DFT results

crystal; space group; system; theory; result
Sr3Mg2Ag2P4; P-3m1; -; DFT (r2SCAN); bulk modulus B0 61 GPa
Mg6MnO8; Fm-3m; +1% uniaxial deformation along [001]; PBE0-1/3; net magnetic moment μ 0.20 μB/atom